{"compound": "ScTiGeN", "space_group": "P-3m1", "method": "PET-MAD-S 1.6 (machine-learned potential)", "E_f [eV atom⁻¹]": -1.38}
{"compound": "UMn2Ge2", "space_group": "I4/mmm", "method": "DFT (PBEsol)", "spin polarization P close to the Fermi level [%]": 63.92, "max. atomic spin moment m_s [μB]": 1.810}
{"compound": "Cu5Al3", "space_group": "P3m1", "method": "DFT (PBEsol)", "E_f [eV atom⁻¹]": -0.01}
{"compound": "RuTi4Al5", "space_group": "P4/mmm", "method": "hybrid DFT (HSE06)", "E_f [eV atom⁻¹]": -0.52}
{"compound": "Nb3V3Fe2", "space_group": "Fmmm", "system": "Fmmm order with 50% unlike pairs", "method": "DFT (r2SCAN)", "volume [A^3/atom]": 14.2}
{"compound": "Sr2CdGeN", "space_group": "P2_1/m", "method": "hybrid DFT (HSE06)", "volume [A^3/atom]": 25.1}
{"compound": "CsGeO6Br", "space_group": "P312", "method": "DFT (PBEsol)", "G_H [GPa]": 28.41, "modulus of elasticity (Hill average) [GPa]": 73.70, "elastic stiffness constant C11 [GPa]": 163.8, "elastic stiffness constant C12 [GPa]": 70.68, "elastic stiffness constant C13 [GPa]": 18.37, "elastic stiffness constant C33 [GPa]": 71.12}
{"compound": "Mg3Y3RhAgCu", "space_group": "P-6", "method": "DFT (r2SCAN)", "volume [A^3/atom]": 21.8}
{"compound": "KAuS2O8", "space_group": "P-1", "method": "DFT (r2SCAN)", "absorption edge at α = 10 μm⁻¹ [eV]": 2.686, "reflectance at 589 nm [%]": 13.97, "589 nm refractive index": 2.193, "extinction coefficient κ (λ = 589 nm)": 0.000, "193 nm refractive index": 1.630, "extinction coefficient κ (λ = 193 nm)": 0.085}
{"compound": "VSTe", "space_group": "I2_12_12_1", "method": "SCAN+rVV10", "density of states N(E) averaged over approximately E_F ± 0.2 eV [states/eV per atom]": 0.505, "spin polarization P close to the Fermi level [%]": 99.98, "max. atomic spin moment m_s [μB]": 1.556}
{"compound": "AlGaS2Se", "space_group": "Cmc2_1", "system": "-0.8% biaxial strain in the (010) plane", "method": "HSE06+D3", "calculated minimum direct band gap [eV]": 3.471, "hole eff. mass (directional harmonic avg.) [m₀]": 1.051, "total energy per atom referenced to zero strain [meV/atom]": 1.444, "mean in-plane stress σ_∥ (positive = tensile) [GPa]": -1.388}
{"compound": "powellite (CaMoO4)", "system": "+6.75% shear strain between [110] and [001]", "method": "G0W0+BSE", "binding energy of the first direct exciton [eV]": 1.427, "energy of the first bright exciton [eV]": 4.491, "589 nm refractive index with excitonic contributions included": 2.031, "experiment": "unstrained CaMoO4 (powellite, tetragonal, I41/a): refractive index = 1.974 (at 589 nm)"}